First-principles data

Carbon atoms randomly occupying nitrogen lattice sites in HfN (Fm-3m, No. 225) (5.8 defects per 100 lattice sites, i.e. 12% of the N sublattice) was studied in r2SCAN on PBEsol geometries, where its approximate Hf share of the projected DOS at the Fermi level equals 83 %, its approximate N share of the projected DOS at the Fermi level equals 15 % and its approximate C share of the projected DOS at the Fermi level equals 2 %.
Randomly placed C atoms on N sites in Mo2N (I41/amd) (3.1 per 100 lattice sites, or 9% of the N sites) was studied in r2SCAN on PBEsol geometries (remark: the perfect host distorts too; even the perfect host changes shape in PBEsol, so it may not keep this structure), where its approximate Mo share of the projected DOS at the Fermi level equals 96 %, its approximate N share of the projected DOS at the Fermi level equals 4 % and its approximate C share of the projected DOS at the Fermi level equals 0.0 %.
Within r2SCAN on PBEsol geometries, O atoms randomly occupying interstitial sites in Al<sub>2</sub>Cu (I4/mcm, No. 140) (N<sub>defects</sub>/N<sub>sites</sub> = 6.2/100) is found to have an approximate Cu share of the projected DOS at the Fermi level of 55 %, an approximate Al share of the projected DOS at the Fermi level of 42 % and an approximate O share of the projected DOS at the Fermi level of 3 %.
Within r2SCAN on PBEsol geometries, anti-site disordering in AlMo<sub>3</sub> (Pm-3n, No. 223) (degree of long-range order η = 0.00, 1 for perfect order, 0 for a random alloy) is found to have an approximate Al share of the projected DOS at the Fermi level of 1 % and an approximate Mo share of the projected DOS at the Fermi level of 99 %.
Silicon atoms randomly occupying nickel lattice sites in NiSi (Pnma, No. 62) (3.1 defects per 100 lattice sites, i.e. 6% of the Ni sublattice) was studied in r2SCAN on PBEsol geometries (remark: a cell changed shape, which a film might not allow), where its approximate Ni share of the projected DOS at the Fermi level equals 78 % and its approximate Si share of the projected DOS at the Fermi level equals 22 %.
Aluminum atoms randomly occupying rhodium lattice sites in Rh (Fm-3m, No. 225) (N<sub>defects</sub>/N<sub>sites</sub> = 5.8/100) was studied in r2SCAN on PBEsol geometries, where its approximate Rh share of the projected DOS at the Fermi level equals 100 % and its approximate Al share of the projected DOS at the Fermi level equals 0.0 %.